a-HfO2 (6.7 OH/nm²), reaction Hf(NMe2)4 → HfC8H24N4(H)* (in which the surface's O-H bond parts, with what it took from the surface in brackets; Hf(NMe2)4 = tetrakis(dimethylamido)hafnium) at a full inhibitor layer of dichlorodimethylsilane (bound by SiMe2Cl2 + H* → SiC2H6Cl* + HCl; 3.3 per nm²), supercell area 1.19 nm², p_gas = 10 Pa / transition-state theory on r²SCAN+rVV10 (remark: not checked against measurements; one patch of a glass that a learned potential made; with estimated vibrations) / log10 of the prefactor of the reaction from the adsorbed state in s⁻¹ (250 °C): 9.8 / log10 of the rate constant of the reaction from the adsorbed state in s⁻¹ (250 °C): 2.5
clean W(110), reaction SiH3(NSi2H6) → SiH3* + NSi2H6* at a full inhibitor layer of butanethiol (bound by BuSH → C4H9S* + ½ H2; 6.1 per nm²), less one molecule per cell,, supercell area 1.48 nm², p_gas = 10 Pa / transition-state theory on r²SCAN+rVV10 (remark: not checked against measurements; from a constrained structure, not a true saddle; other bonds change too; the inhibitors move aside, over an unknown barrier; the reference layer relaxed to a lower form; the top may be a constrained point on the way into the layer; with estimated vibrations) / log10 of the prefactor of the reaction from the adsorbed state in s⁻¹ (250 °C): 12.1 / log10 of the rate constant of the reaction from the adsorbed state in s⁻¹ (250 °C): 4.3
pristine (100) surface of TiN, reaction [C4H9S]* + Ru(acac)2(CO)2 → [C4H9S]Ru(acac)2(CO)* + CO (Ru(acac)2(CO)2 = bis(acetylacetonato)dicarbonylruthenium) at a full inhibitor layer of butanethiol (bound by BuSH → C4H9S* + ½ H2; 5.6 per nm²), supercell area 1.78 nm², p_gas = 10 Pa / transition-state theory on r²SCAN+rVV10 (remark: not checked against measurements; from a constrained structure, not a true saddle; the reference layer relaxed to a lower form; with estimated vibrations) / log10 of the prefactor of the reaction from the adsorbed state in s⁻¹ (250 °C): 9.7 / log10 of the rate constant of the reaction from the adsorbed state in s⁻¹ (250 °C): -51.2
clean Cu(111), reaction HfCl4 → HfCl3* + Cl* at a full inhibitor layer of CF3C2H4SH (bound by CF3C2H4SH → C3H4SF3* + ½ H2; 6.1 per nm²), supercell area 1.48 nm², p_gas = 10 Pa / transition-state theory on r²SCAN+rVV10 (remark: not checked against measurements; a higher saddle may lie on the way; a surface atom is drawn up, over an unknown barrier; an unconfirmed saddle; with estimated vibrations) / log10 of the prefactor of the reaction from the adsorbed state in s⁻¹ (250 °C): 12.7 / log10 of the rate constant of the reaction from the adsorbed state in s⁻¹ (250 °C): -17.6